Calculated properties

## Si-doped polar orthorhombic Hf0.25Zr0.75O2 (Pca2₁) with Si on 3.12% of cation sites, zero pressure, one Zr24Hf7SiO64 SQS
r2SCAN+rVV10 results
mean Bader charge on Si atoms: 3.28 e
mean Bader charge on Zr atoms: 2.69 e
mean Bader charge on Hf atoms: 2.73 e
mean Bader charge on O atoms: -1.36 e